Relaxed structures from a DFT study of an O vacancy near the interface of amorphous Al2O3 on amorphous SiO2

They can include metastable forms and reference structures, such as a clean host or a free molecule. Learned potentials proposed many of the starting structures, and made any amorphous part.

A reaction's end (Al52H2O147Si35), relaxed in r2SCAN:
236
Lattice="11 0 0 0 11 0 0 0 24.3453" pbc="T T T"
Al 2.384 8.384 0.041
Al 5.38 0.991 0.136
Si 7.201 7.311 0.097
Al 2.56 2.93 0.18
O 2.766 6.353 0.216
Si 9.017 5.166 0.318
O 4.215 8.679 0.318
O 1.125 1.955 0.424
O 4.17 2.233 0.526
Al 6.101 5.107 0.514
O 2.389 10.273 0.591
Al 0.902 0.211 0.744
Al 10.566 2.778 0.85
O 7.703 4.432 1.032
O 9.502 1.487 1.161
Al 9.88 7.752 1.215
O 8.129 8.262 1.183
H 5.23 6.819 1.274
H 4.533 6.54 1.495
O 9.63 6.017 1.599
Al 3.832 9.981 1.59
O 5.117 0.174 1.734
O 1.918 8.024 1.736
O 2.699 3.766 1.8
O 5.499 4.325 2.013
Al 2.32 6.327 1.992
Al 4.284 3.08 2.156
O 10.913 3.499 2.423
Al 8.499 1.23 2.508
O 0.619 10.855 2.497
O 10.527 8.518 2.607
Al 7.428 9.029 2.736
O 7.48 10.797 2.75
Al 7.148 4.132 2.914
O 1.131 5.509 2.948
O 5.821 8.345 2.867
Al 1.26 9.194 2.897
O 7.068 2.279 2.972
Al 10.307 5.126 2.982
Al 5.915 0.863 3.225
Al 1.52 3.676 3.196
Al 5.255 6.775 3.244
O 3.081 9.872 3.182
O 3.521 6.484 3.397
O 4.464 2.097 3.616
O 8.731 4.4 3.659
Al 0.303 0.89 3.892
O 9.565 1.351 3.944
O 1.671 1.981 3.877
O 6.33 5.597 4.005
O 8.364 8.359 4.055
O 10.142 6.253 4.326
Al 10.185 7.983 4.322
O 2.687 4.074 4.508
O 0.975 8.531 4.534
Al 3.845 10.283 4.694
O 5.528 10.837 4.655
Al 2.933 5.733 4.943
Al 3.163 2.349 4.982
Al 9.106 5.186 5.341
Al 9.387 2.359 5.395
O 10.852 3.301 5.402
O 0.233 10.906 5.433
O 2.994 0.543 5.599
O 3.536 8.799 5.63
Al 6.221 5.912 5.833
Al 7.872 8.216 5.766
O 4.388 5.693 5.882
O 8.339 3.638 6.029
O 7.995 6.394 6.049
Al 1.845 8.325 6.006
O 6.068 7.724 6.101
O 7.957 10.037 6.078
Al 6.487 0.023 6.204
O 1.957 6.596 6.246
O 9.817 8.351 6.167
Al 9.679 10.419 6.423
Al 1.578 0.16 6.567
O 6.537 1.659 6.599
O 9.469 1.228 6.731
O 3.539 2.943 6.701
O 10.27 5.462 6.73
Al 4.711 8.511 6.897
Al 10.986 3.922 7.01
O 6.101 4.583 7.08
Al 7.111 3.146 7.162
Al 4.335 4.526 7.317
O 5.599 9.977 7.25
O 1.665 9.533 7.357
Al 9.778 6.899 7.609
O 1.25 1.455 7.692
O 1.554 4.226 7.675
Al 1.823 5.927 7.99
Al 2.506 2.787 8.243
O 10.104 10.475 8.171
Al 10.49 1.308 8.323
O 10.124 3.108 8.363
O 3.56 5.862 8.382
O 0.404 6.975 8.486
O 8.729 8.117 8.512
O 3.976 8.754 8.525
O 8.686 5.691 8.766
O 7.37 3.269 8.966
O 4.258 3.594 8.997
Al 2.41 9.399 9.014
Al 5.695 9.613 9
Al 8.919 9.709 9.219
Al 8.982 4.043 9.342
O 7.308 10.396 9.321
Al 7.724 7 9.424
O 6.197 7.92 9.633
O 5.041 0.123 9.712
Al 5.841 3.646 9.839
O 1.904 2.734 9.929
O 2.411 10.872 9.966
O 1.72 5.473 10.113
O 10.816 1.036 10.169
Al 3.732 5.325 10.156
Al 0.639 6.909 10.258
O 1.882 8.217 10.306
O 5.62 5.286 10.416
Al 6.656 0.65 10.515
Al 1.562 1.249 10.814
O 9.509 9.87 10.828
O 8.279 1.228 10.932
O 9.786 4.163 10.891
O 5.901 2.404 11.111
O 3.99 6.865 11.143
Al 4.012 10.841 11.107
Si 9.639 0.416 11.202
Al 1.475 3.97 11.247
O 7.762 6.762 11.158
Al 5.848 6.977 11.248
O 10.298 7.279 11.217
Si 2.919 7.99 11.623
O 3.286 4.168 11.667
O 3.682 9.33 11.869
O 5.798 10.922 11.945
O 3.069 0.995 12.059
O 0.922 2.385 12.185
O 7.58 3.984 12.217
Si 9.033 7.089 12.173
Si 9.161 4.297 12.385
Si 6.42 2.971 12.599
O 0.88 4.995 12.561
O 10.184 0.623 12.712
O 1.976 7.4 12.774
O 6.004 7.769 12.818
O 9.235 5.754 13.059
O 8.57 8.268 13.168
Si 10.771 2.017 13.311
O 5.287 3.886 13.311
Si 3.68 4.039 13.266
O 9.711 3.201 13.403
Si 6.077 0.255 13.506
O 6.838 1.704 13.518
Si 1.615 6 13.556
Si 3.22 1.117 13.694
Si 7.074 8.424 13.827
O 3.092 2.703 13.993
O 3.045 5.321 14.027
O 6.875 10.029 14.14
O 4.632 0.512 14.183
O 2.104 0.216 14.422
O 0.655 6.404 14.767
O 0.151 1.77 14.851
O 7.059 7.738 15.289
Si 1.053 0.65 15.581
O 0.215 10.405 16.126
Si 10.981 6.537 16.213
O 10.343 8.013 16.425
O 9.807 5.45 16.479
O 1.858 1.317 16.786
Si 6.884 7.85 16.887
Si 10.684 9.363 17.243
O 1.147 6.305 17.296
O 5.426 7.259 17.26
O 7.082 9.431 17.337
O 8.16 1.203 17.621
O 1.689 3.749 17.636
O 7.837 6.763 17.615
Si 8.867 5.54 17.808
O 3.216 8.283 17.884
O 8.213 4.036 17.998
Si 1.876 2.227 18.1
O 9.446 9.985 18.051
Si 7.967 10.604 18.097
Si 1.868 5.233 18.244
O 3.433 5.651 18.241
Si 4.225 7.075 18.288
O 0.739 9.019 18.399
Si 8.026 2.534 18.615
O 3.304 2.03 18.842
Si 2.235 9.002 18.939
O 9.783 6.066 19.047
O 2.697 10.515 19.143
O 0.747 1.71 19.166
O 6.539 2.309 19.254
O 7.306 10.788 19.578
O 1.152 5.213 19.707
O 4.696 7.22 19.846
Si 3.349 0.78 19.878
O 9.07 2.418 19.874
O 4.849 0.423 20.224
Si 6.351 0.971 20.175
Si 10.724 5.713 20.323
O 2.347 8.154 20.314
Si 0.797 1.34 20.762
O 2.378 1.153 21.143
O 9.79 4.663 21.113
Si 3.652 7.537 21.058
O 10.947 0.04 21.172
Si 9.616 3.095 21.258
O 0.077 6.779 21.453
O 0.101 2.531 21.597
O 6.632 1.361 21.689
O 3.301 6.229 21.931
O 4.369 8.624 22.008
O 9.971 8.92 22.151
O 8.606 2.796 22.48
Si 10.134 10.484 22.48
Si 0.128 7.881 22.622
O 8.687 0.17 22.662
Si 7.75 1.465 22.838
O 1.638 8.422 22.843
O 2.5 4.062 23.261
Si 3.372 5.403 23.314
Si 5.106 9.144 23.319
O 6.557 8.419 23.447
O 5.106 10.723 23.37
O 4.913 5.04 23.652
O 8.346 6.316 23.704
O 10.903 10.593 23.872
O 10.757 7.451 24.138
O 6.955 1.629 24.229
O 10.117 4.137 24.2

A reaction's end (Al52H2O147Si35), relaxed in r2SCAN:
236
Lattice="11 0 0 0 11 0 0 0 24.3453" pbc="T T T"
Al 2.423 8.453 0.006
Al 5.345 1.081 0.072
Al 2.438 2.955 0.133
O 2.801 6.443 0.215
O 4.262 8.784 0.24
O 0.977 1.997 0.336
O 4.003 2.165 0.438
Si 8.823 5.322 0.388
H 6.239 7.021 0.586
O 2.403 10.36 0.557
Al 0.883 0.25 0.742
Al 5.744 5.026 0.76
Al 10.433 2.826 0.854
O 7.458 4.766 1.138
O 8.218 8.47 1.079
O 9.403 1.516 1.182
Al 9.947 7.836 1.199
H 5.021 6.25 1.582
O 9.52 6.152 1.631
Al 3.848 10.054 1.558
O 5.139 0.261 1.693
O 1.951 8.125 1.704
O 2.618 3.662 1.791
Al 2.345 6.43 1.983
O 5.438 3.914 2.069
Al 4.118 2.832 2.155
O 10.86 3.533 2.416
O 0.64 10.904 2.501
Al 8.491 1.235 2.58
O 10.571 8.558 2.614
Al 7.445 9.052 2.722
O 1.11 5.55 2.816
O 5.857 8.352 2.808
O 7.471 10.805 2.77
Al 10.27 5.178 2.931
Al 1.292 9.249 2.906
Al 7.066 4.108 2.995
O 7.098 2.256 3.129
Al 5.245 6.773 3.108
Al 1.473 3.721 3.183
O 3.11 9.935 3.163
Al 5.923 0.854 3.255
O 3.497 6.565 3.4
O 8.697 4.446 3.631
O 4.369 1.957 3.658
Al 0.306 0.897 3.922
O 1.627 2.028 3.907
O 9.581 1.344 3.978
O 6.245 5.557 3.959
O 8.397 8.357 4.017
O 10.192 6.249 4.325
Al 10.218 7.983 4.319
O 2.659 4.117 4.484
O 1.002 8.557 4.531
Al 3.844 10.332 4.699
O 5.544 10.816 4.674
Al 2.949 5.769 4.929
Al 3.112 2.369 5
Al 9.119 5.179 5.32
Al 9.377 2.359 5.418
O 10.822 3.33 5.417
O 0.232 10.903 5.453
O 2.966 0.559 5.622
O 3.543 8.84 5.629
Al 7.872 8.205 5.725
Al 6.2 5.917 5.786
O 4.376 5.715 5.895
O 8.323 3.64 6.014
O 7.974 6.382 5.967
Al 1.865 8.347 6.008
O 6.073 7.733 6.081
O 7.969 10.028 6.056
Al 6.504 0.02 6.213
O 1.958 6.618 6.241
O 9.819 8.338 6.163
Al 9.678 10.418 6.433
Al 1.567 0.162 6.597
O 6.539 1.654 6.62
O 9.462 1.227 6.749
O 3.512 2.974 6.698
O 10.251 5.482 6.735
Al 4.725 8.526 6.883
Al 10.967 3.945 7.025
O 6.094 4.59 7.055
Al 7.1 3.156 7.159
Al 4.333 4.544 7.318
O 5.626 9.974 7.264
O 1.663 9.534 7.372
Al 9.795 6.922 7.617
O 1.24 1.471 7.705
O 1.534 4.246 7.689
Al 1.826 5.946 7.974
Al 2.495 2.808 8.247
O 10.109 10.477 8.18
Al 10.482 1.318 8.335
O 10.108 3.118 8.37
O 3.553 5.869 8.391
O 0.413 6.981 8.496
O 8.742 8.125 8.525
O 3.983 8.756 8.516
O 8.677 5.7 8.759
O 7.358 3.283 8.965
O 4.256 3.599 8.994
Al 2.421 9.398 9.02
Al 5.704 9.609 9.007
Al 8.93 9.714 9.236
Al 8.968 4.056 9.346
O 7.317 10.393 9.337
Al 7.727 7.009 9.427
O 6.199 7.921 9.642
O 5.048 0.122 9.715
Al 5.833 3.647 9.845
O 1.905 2.746 9.934
O 2.416 10.876 9.966
O 1.726 5.479 10.139
O 10.818 1.044 10.177
Al 3.727 5.334 10.164
Al 0.648 6.912 10.268
O 1.889 8.222 10.314
O 5.616 5.286 10.425
Al 6.661 0.65 10.522
Al 1.567 1.256 10.811
O 9.52 9.877 10.845
O 8.283 1.235 10.94
O 9.773 4.177 10.894
O 5.904 2.403 11.117
O 3.995 6.872 11.149
Al 4.017 10.844 11.106
Si 9.644 0.425 11.215
O 7.768 6.764 11.162
O 10.304 7.285 11.225
Al 1.482 3.977 11.26
Al 5.853 6.974 11.254
Si 2.925 7.996 11.632
O 3.294 4.168 11.677
O 3.682 9.339 11.879
O 5.804 10.918 11.949
O 3.081 1.01 12.048
O 0.927 2.392 12.186
O 7.576 3.988 12.233
Si 9.036 7.094 12.179
Si 9.156 4.305 12.391
Si 6.422 2.965 12.608
O 0.887 4.991 12.584
O 10.187 0.636 12.725
O 1.985 7.4 12.783
O 6.005 7.76 12.828
O 9.237 5.761 13.067
O 8.569 8.271 13.176
Si 10.778 2.032 13.314
O 5.29 3.874 13.326
Si 3.685 4.034 13.274
O 9.713 3.21 13.407
Si 6.074 0.249 13.512
O 6.84 1.696 13.526
Si 1.631 6 13.567
Si 3.218 1.115 13.685
Si 7.074 8.418 13.836
O 3.088 2.699 13.998
O 3.06 5.32 14.037
O 4.626 0.508 14.183
O 6.864 10.021 14.154
O 2.088 0.203 14.381
O 0.686 6.411 14.787
O 0.174 1.799 14.854
O 7.062 7.727 15.299
Si 1.057 0.647 15.554
O 0.174 10.433 16.098
Si 0.01 6.522 16.23
O 9.808 5.461 16.465
O 10.408 8.007 16.465
O 1.915 1.278 16.748
Si 6.88 7.824 16.896
Si 10.699 9.39 17.24
O 1.15 6.223 17.322
O 5.435 7.185 17.259
O 7.062 9.407 17.353
O 8.179 1.179 17.602
O 7.858 6.764 17.633
O 1.587 3.653 17.725
Si 8.877 5.527 17.798
O 3.158 8.115 17.808
O 8.221 4.022 17.947
Si 1.845 2.117 18.108
O 9.436 9.953 18.053
Si 7.961 10.585 18.092
O 3.441 5.523 18.237
Si 1.858 5.147 18.276
Si 4.211 6.964 18.257
O 0.791 9.147 18.387
Si 8.049 2.527 18.576
O 3.255 1.993 18.897
Si 2.298 8.97 18.862
O 2.981 10.409 18.987
O 0.729 1.425 19.093
O 9.79 6.002 19.061
O 6.556 2.317 19.203
O 7.298 10.795 19.57
O 9.102 2.439 19.832
O 1.173 5.202 19.752
O 4.667 7.179 19.813
Si 3.384 0.69 19.859
Si 6.385 1.012 20.167
O 4.88 0.507 20.323
Si 10.732 5.685 20.345
O 2.344 8.181 20.277
Si 0.771 1.2 20.72
Si 3.644 7.561 21.023
O 2.324 0.866 21.093
Si 9.726 3.05 21.213
O 9.817 4.638 21.171
O 10.769 0.085 21.301
O 0.27 2.574 21.394
O 0.075 6.797 21.436
O 6.766 1.462 21.638
O 3.297 6.282 21.936
O 4.364 8.681 21.935
O 9.914 8.874 22.228
O 8.884 2.585 22.506
Si 0.131 7.866 22.632
Si 10.024 10.434 22.602
O 8.543 0.024 22.85
O 1.619 8.47 22.833
Si 7.789 1.451 22.869
O 6.624 8.694 23.24
Si 5.095 9.284 23.213
O 2.43 4.156 23.278
Si 3.35 5.465 23.323
O 5.06 10.858 23.262
O 4.89 5.067 23.651
O 8.256 6.457 23.684
O 10.824 10.506 23.987
O 10.79 7.379 24.139
O 6.904 1.77 24.179
Si 7.333 7.683 24.247
O 9.831 4.198 24.301

A reaction's end (Al52O147Si35), relaxed in r2SCAN:
234
Lattice="11 0 0 0 11 0 0 0 24.3453" pbc="T T T"
Al 2.377 8.364 0.056
Al 5.377 0.99 0.16
Al 2.565 2.923 0.181
O 2.838 6.338 0.212
Si 7.075 7.32 0.256
O 1.118 1.955 0.41
Si 8.935 5.145 0.379
O 4.183 8.665 0.361
O 4.188 2.253 0.563
Al 6.054 5.098 0.57
O 2.365 10.26 0.603
Al 0.881 0.21 0.749
Al 10.559 2.786 0.846
O 7.642 4.403 1.126
O 9.507 1.49 1.177
Al 9.838 7.743 1.221
O 8.085 8.25 1.244
O 9.595 6.008 1.626
Al 3.814 9.981 1.599
O 5.106 0.165 1.75
O 1.864 7.974 1.721
O 2.677 3.776 1.788
Al 2.364 6.287 1.959
O 5.422 4.421 2.096
Al 4.257 3.107 2.195
O 10.938 3.53 2.398
Al 8.493 1.232 2.517
O 0.61 10.85 2.501
O 10.496 8.524 2.598
O 5.819 8.282 2.844
Al 7.396 9.036 2.785
O 7.466 10.804 2.764
Al 1.242 9.176 2.877
O 7.053 2.285 2.978
Al 7.175 4.127 2.973
Al 10.332 5.136 2.997
O 1.175 5.527 2.999
Al 5.394 6.625 3.038
Al 5.902 0.865 3.235
Al 1.526 3.674 3.206
O 3.646 6.411 3.243
O 3.063 9.846 3.181
O 4.463 2.087 3.621
O 8.784 4.353 3.686
Al 0.304 0.884 3.899
O 9.565 1.353 3.946
O 1.672 1.979 3.873
O 6.429 5.569 4.028
O 8.349 8.376 4.089
O 10.126 6.272 4.322
Al 10.17 8.001 4.324
O 2.741 4.062 4.473
O 0.962 8.536 4.52
Al 3.84 10.261 4.688
O 5.523 10.819 4.651
Al 2.988 5.745 4.839
Al 3.168 2.337 4.985
Al 9.113 5.193 5.349
Al 9.394 2.369 5.394
O 10.878 3.284 5.403
O 0.234 10.906 5.438
O 2.993 0.53 5.591
O 3.538 8.782 5.625
O 4.407 5.693 5.835
Al 6.234 5.932 5.835
Al 7.878 8.228 5.808
O 8.356 3.648 6.049
Al 1.842 8.316 5.985
O 8.021 6.405 6.082
O 7.953 10.048 6.104
Al 6.479 0.029 6.205
O 1.976 6.58 6.169
O 6.091 7.727 6.162
O 9.825 8.367 6.17
Al 9.681 10.426 6.427
Al 1.582 0.153 6.569
O 6.535 1.675 6.565
O 9.474 1.235 6.73
O 3.539 2.94 6.693
O 10.296 5.457 6.72
Al 4.707 8.512 6.902
Al 10.993 3.91 7.011
O 6.099 4.593 7.076
Al 7.108 3.153 7.157
O 5.573 9.997 7.247
Al 4.329 4.535 7.285
O 1.669 9.52 7.347
Al 9.775 6.887 7.6
O 1.258 1.45 7.694
O 1.56 4.221 7.672
Al 1.826 5.933 7.907
Al 2.515 2.788 8.248
O 10.106 10.477 8.174
Al 10.496 1.306 8.325
O 3.55 5.873 8.346
O 10.129 3.105 8.366
O 0.423 6.968 8.456
O 8.731 8.114 8.503
O 3.976 8.754 8.53
O 8.698 5.687 8.761
O 7.364 3.269 8.961
O 4.245 3.606 8.985
Al 2.406 9.393 9.012
Al 5.69 9.618 8.995
Al 8.914 9.708 9.212
Al 8.982 4.037 9.341
O 7.304 10.401 9.308
Al 7.724 6.996 9.412
O 6.201 7.925 9.624
O 5.036 0.127 9.71
Al 5.831 3.65 9.83
O 1.907 2.726 9.932
O 2.408 10.866 9.966
Al 3.716 5.33 10.134
O 1.731 5.461 10.126
O 10.816 1.031 10.17
Al 0.649 6.891 10.232
O 1.876 8.212 10.3
O 5.613 5.291 10.396
Al 6.652 0.653 10.509
Al 1.56 1.242 10.816
O 9.499 9.866 10.824
O 8.277 1.228 10.926
O 9.786 4.151 10.889
O 5.898 2.409 11.104
O 7.762 6.751 11.146
O 3.987 6.864 11.128
Al 4.01 10.835 11.106
Si 9.634 0.411 11.199
Al 5.845 6.977 11.232
O 10.3 7.262 11.187
Al 1.484 3.963 11.253
Si 2.914 7.985 11.616
O 3.294 4.162 11.668
O 3.678 9.324 11.866
O 5.797 10.921 11.938
O 3.068 0.986 12.064
O 0.922 2.374 12.19
O 7.581 3.984 12.214
Si 9.038 7.08 12.153
Si 9.164 4.29 12.382
Si 6.42 2.972 12.594
O 0.882 4.976 12.573
O 10.176 0.615 12.71
O 1.975 7.391 12.769
O 6.005 7.772 12.799
O 9.243 5.751 13.047
O 8.575 8.258 13.151
Si 10.767 2.007 13.311
O 5.292 3.886 13.313
Si 3.684 4.037 13.266
O 9.71 3.194 13.404
Si 6.081 0.253 13.499
O 6.841 1.703 13.509
Si 1.616 5.993 13.556
Si 3.225 1.114 13.699
Si 7.078 8.421 13.807
O 3.099 2.7 13.995
O 3.047 5.319 14.029
O 6.886 10.027 14.124
O 4.639 0.507 14.182
O 2.115 0.217 14.441
O 0.653 6.406 14.763
O 0.141 1.75 14.852
O 7.048 7.733 15.27
Si 1.051 0.643 15.59
O 0.232 10.384 16.134
Si 10.972 6.533 16.205
O 10.325 8.004 16.427
O 9.799 5.44 16.464
O 1.831 1.321 16.805
Si 6.873 7.848 16.866
Si 10.68 9.35 17.248
O 1.139 6.31 17.289
O 5.406 7.287 17.251
O 7.085 9.426 17.318
O 8.142 1.197 17.612
O 1.724 3.765 17.63
O 7.81 6.742 17.587
Si 8.848 5.528 17.784
O 3.215 8.335 17.916
O 8.196 4.024 17.985
O 9.444 9.991 18.046
Si 1.88 2.245 18.107
Si 7.961 10.597 18.086
Si 1.866 5.25 18.244
O 3.423 5.696 18.266
Si 4.22 7.118 18.299
O 0.718 8.991 18.416
Si 8.011 2.524 18.61
O 3.312 2.021 18.834
O 9.761 6.064 19.021
Si 2.207 9.01 18.977
O 0.753 1.77 19.194
O 2.616 10.533 19.218
O 6.529 2.294 19.262
O 7.296 10.772 19.567
O 1.129 5.211 19.697
Si 3.336 0.794 19.896
O 9.061 2.409 19.863
O 4.71 7.262 19.853
O 4.834 0.393 20.203
Si 6.336 0.947 20.169
Si 10.696 5.711 20.299
O 2.337 8.14 20.339
Si 0.807 1.384 20.786
O 9.758 4.666 21.09
Si 3.657 7.535 21.066
O 10.998 0.055 21.191
O 2.394 1.228 21.166
Si 9.582 3.101 21.249
O 0.037 6.786 21.422
O 0.061 2.543 21.626
O 6.601 1.314 21.693
O 3.334 6.208 21.922
O 4.33 8.623 22.048
O 9.961 8.944 22.112
O 8.542 2.82 22.451
Si 10.146 10.497 22.472
O 8.71 0.206 22.637
Si 0.064 7.863 22.613
Si 7.732 1.467 22.824
O 1.575 8.364 22.894
O 2.531 4.052 23.26
Si 3.418 5.385 23.306
Si 5.061 9.137 23.363
O 5.07 10.716 23.407
O 6.487 8.384 23.537
O 4.961 5.002 23.628
O 8.125 6.252 23.817
O 10.883 10.571 23.886
O 10.589 7.393 24.086
O 6.954 1.612 24.227
O 10.026 4.13 24.213

A reaction's end (Al52H2O147Si35), relaxed in HSE06:
236
Lattice="11 0 0 0 11 0 0 0 24.3453" pbc="T T T"
Al 5.384 1.001 0.139
Si 7.203 7.321 0.118
Al 2.355 8.378 0.056
Al 2.567 2.933 0.2
O 2.737 6.35 0.229
Si 9.002 5.169 0.338
O 4.188 8.693 0.325
O 1.128 1.963 0.442
O 4.188 2.255 0.547
Al 6.092 5.164 0.54
O 2.345 10.267 0.606
Al 0.866 0.222 0.758
Al 10.565 2.78 0.868
O 7.684 4.453 1.056
O 9.525 1.473 1.194
Al 9.881 7.751 1.224
O 8.137 8.266 1.198
H 5.048 6.957 1.297
H 4.486 6.465 1.456
O 9.646 6.015 1.603
Al 3.799 10.005 1.58
O 5.103 0.177 1.734
O 2.703 3.772 1.814
O 1.922 8.022 1.76
O 5.485 4.385 2.046
Al 2.315 6.326 2.01
Al 4.293 3.105 2.172
O 10.921 3.508 2.431
Al 8.493 1.224 2.519
O 0.608 10.861 2.514
O 10.529 8.518 2.614
Al 7.426 9.021 2.745
O 7.465 10.796 2.754
Al 7.154 4.138 2.925
O 5.846 8.281 2.86
Al 1.256 9.203 2.904
O 7.058 2.283 2.955
Al 10.312 5.127 2.994
O 1.137 5.509 2.976
Al 5.904 0.866 3.221
Al 1.525 3.679 3.209
Al 5.276 6.718 3.247
O 3.078 9.886 3.183
O 3.539 6.457 3.395
O 4.464 2.107 3.619
O 8.739 4.394 3.666
Al 0.295 0.902 3.905
O 1.666 1.988 3.891
O 9.553 1.352 3.958
O 6.353 5.573 4.042
O 8.369 8.373 4.067
O 10.13 6.261 4.327
Al 10.184 7.989 4.329
O 2.693 4.072 4.518
O 0.973 8.541 4.542
Al 3.839 10.294 4.693
O 5.522 10.845 4.655
Al 2.943 5.73 4.949
Al 3.161 2.351 4.989
Al 9.104 5.191 5.346
Al 9.381 2.368 5.402
O 10.845 3.306 5.405
O 0.229 10.913 5.441
O 2.989 0.549 5.602
O 3.541 8.81 5.628
Al 7.881 8.222 5.776
O 4.396 5.696 5.89
Al 6.229 5.916 5.856
O 8.338 3.647 6.036
Al 1.853 8.33 6.007
O 8.002 6.402 6.068
O 6.077 7.727 6.115
O 7.957 10.042 6.083
Al 6.488 0.028 6.204
O 1.968 6.602 6.245
O 9.815 8.358 6.17
Al 9.676 10.429 6.424
Al 1.574 0.163 6.571
O 6.548 1.663 6.589
O 9.469 1.236 6.734
O 3.536 2.946 6.71
O 10.273 5.465 6.728
Al 4.718 8.524 6.89
Al 10.976 3.922 7.013
O 6.098 4.582 7.088
Al 7.109 3.147 7.164
Al 4.334 4.527 7.324
O 5.602 9.986 7.253
O 1.675 9.537 7.358
Al 9.773 6.894 7.611
O 1.249 1.459 7.693
O 1.544 4.227 7.674
Al 1.819 5.925 7.985
Al 2.498 2.794 8.242
O 10.098 10.484 8.168
Al 10.49 1.312 8.32
O 10.118 3.11 8.364
O 3.55 5.854 8.381
O 0.403 6.963 8.49
O 8.735 8.118 8.514
O 3.985 8.752 8.517
O 8.688 5.696 8.765
O 7.368 3.275 8.965
O 4.261 3.599 9.003
Al 2.422 9.396 9.015
Al 5.699 9.605 9
Al 8.92 9.71 9.215
Al 8.976 4.048 9.339
O 7.307 10.384 9.329
Al 7.732 7.005 9.427
O 6.202 7.913 9.63
O 5.046 0.109 9.718
Al 5.844 3.645 9.844
O 1.913 2.731 9.93
O 2.416 10.867 9.965
O 1.722 5.466 10.119
O 10.819 1.034 10.161
Al 3.735 5.317 10.15
Al 0.642 6.9 10.261
O 1.888 8.208 10.298
O 5.622 5.284 10.415
Al 6.656 0.636 10.522
Al 1.564 1.244 10.808
O 9.52 9.868 10.818
O 8.28 1.212 10.923
O 9.763 4.163 10.889
O 5.911 2.4 11.111
O 3.995 6.858 11.132
Al 4.011 10.832 11.107
Si 9.644 0.411 11.191
O 7.767 6.759 11.157
Al 5.851 6.97 11.24
O 10.302 7.273 11.22
Al 1.493 3.965 11.252
Si 2.924 7.979 11.612
O 3.296 4.165 11.669
O 3.683 9.318 11.856
O 5.79 10.92 11.948
O 3.066 0.981 12.059
O 0.925 2.379 12.176
O 7.576 3.976 12.238
Si 9.034 7.081 12.173
Si 9.155 4.29 12.385
Si 6.42 2.958 12.604
O 0.892 4.982 12.565
O 10.187 0.621 12.697
O 1.984 7.385 12.763
O 6.003 7.756 12.809
O 9.237 5.747 13.055
O 8.563 8.251 13.171
Si 10.773 2.01 13.299
O 5.287 3.868 13.316
Si 3.684 4.029 13.267
O 9.719 3.195 13.394
Si 6.071 0.245 13.508
O 6.833 1.691 13.521
Si 1.627 5.991 13.553
Si 3.221 1.108 13.692
Si 7.065 8.411 13.821
O 3.094 2.693 13.984
O 3.052 5.311 14.027
O 6.867 10.015 14.13
O 4.63 0.504 14.185
O 2.108 0.209 14.42
O 0.148 1.754 14.836
O 0.672 6.402 14.764
O 7.03 7.731 15.284
Si 1.057 0.649 15.573
O 0.234 10.406 16.133
Si 10.998 6.538 16.208
O 10.369 8.015 16.42
O 9.822 5.456 16.476
O 1.861 1.339 16.762
Si 6.881 7.845 16.881
Si 10.699 9.363 17.243
O 1.16 6.303 17.289
O 5.432 7.256 17.283
O 7.092 9.425 17.322
O 8.162 1.199 17.599
O 1.684 3.755 17.65
O 7.842 6.757 17.592
Si 8.87 5.538 17.793
O 3.222 8.271 17.896
O 8.216 4.033 17.966
O 9.452 9.985 18.034
Si 1.88 2.23 18.086
Si 7.973 10.601 18.076
Si 1.869 5.237 18.249
O 3.435 5.646 18.253
Si 4.228 7.067 18.305
O 0.748 9.021 18.403
Si 8.03 2.534 18.586
O 3.308 2.032 18.821
Si 2.245 9.002 18.942
O 9.77 6.062 19.043
O 0.757 1.693 19.144
O 2.709 10.515 19.122
O 6.548 2.31 19.23
O 7.306 10.79 19.551
O 1.142 5.236 19.705
O 9.078 2.428 19.838
Si 3.353 0.783 19.854
O 4.694 7.206 19.862
Si 6.353 0.973 20.145
O 4.852 0.431 20.194
Si 10.711 5.72 20.321
O 2.362 8.17 20.324
Si 0.804 1.342 20.741
O 2.383 1.153 21.118
O 9.781 4.663 21.102
Si 3.656 7.538 21.073
O 10.947 0.055 21.168
Si 9.62 3.093 21.226
O 0.059 6.778 21.461
O 0.111 2.547 21.553
O 6.63 1.351 21.662
O 3.3 6.233 21.949
O 4.386 8.615 22.019
O 9.987 8.929 22.14
O 8.617 2.77 22.445
Si 10.135 10.492 22.468
O 8.679 0.155 22.641
Si 0.13 7.887 22.623
Si 7.748 1.453 22.807
O 1.643 8.413 22.844
O 2.508 4.059 23.278
Si 3.363 5.408 23.331
Si 5.095 9.152 23.335
O 5.076 10.731 23.386
O 6.548 8.441 23.491
O 4.9 5.062 23.687
O 8.356 6.332 23.728
O 10.894 10.618 23.861
O 10.767 7.485 24.149
O 6.961 1.616 24.2
O 10.077 4.119 24.218
